First-principles data

We ran DD-PBE0 on HSE06 geometries on In on Ga's site next to Zn on Ga's site in wurtzite GaN [P63mc] (charge 0, spin 1/2, about Cs symmetry, nucleus: Ga with 4 N at 1.94 to 1.96 Å, 1.94 Å from the atom with the most spin) (remark: the isotropic part lacks core polarization) and found that its gallium-69 contact hyperfine constant is -62.9 MHz and its Ga-69 dipolar hyperfine constant A_dip (A∥ = A_iso + 2A_dip) is -0.89 MHz.